Calculated properties

ordered Ta₀.₅Nb₀.₅Mo in Cmm2, (010) facet, d_slab = 6.9 Å
functional: rev-vdW-DF2
electronic DOS in a window of about ±0.2 eV centered on the Fermi energy: 1.025 states/eV per atom

Cu₄Ni₄Pt in I4/mmm, (100) facet, d_slab = 3.8 Å
functional: PBEsol
electronic DOS in a window of about ±0.2 eV centered on the Fermi energy: 0.966 states/eV per atom
largest on-site spin moment: 0.732 Bohr magnetons

ZnNiIrSr, (11-20)-oriented film, approx. thickness 8 Å, Ru instead of the outermost Ir
functional: r²SCAN
electronic DOS in a window of about ±0.2 eV centered on the Fermi energy: 0.649 states/eV per atom
spin polarization near E_F: -22.26 %
largest on-site spin moment: 1.173 Bohr magnetons

Ta₂TiSe₄ in C2/m, (010) facet, d_slab = 8.5 Å
functional: BEEF-vdW
electronic DOS in a window of about ±0.2 eV centered on the Fermi energy: 0.574 states/eV per atom
spin polarization near E_F: 26.56 %
largest on-site spin moment: 1.065 Bohr magnetons

InGa3N2As2 in Cm
functional: LDA
electronic DOS in a window of about ±0.2 eV centered on the Fermi energy: 0.188 states/eV per atom

ZnFeTa₄ in P4/mcc, (101) facet, d_slab = 5.8 Å
functional: PBEsol
electronic DOS in a window of about ±0.2 eV centered on the Fermi energy: 1.106 states/eV per atom

Ta₂Te₃ in C2/m, free-standing 2D crystal, 2 monolayers
functional: rVV10
electronic DOS in a window of about ±0.2 eV centered on the Fermi energy: 0.472 states/eV per atom

TiRhGe in P63/mmc
functional: r²SCAN
electronic DOS in a window of about ±0.2 eV centered on the Fermi energy: 0.594 states/eV per atom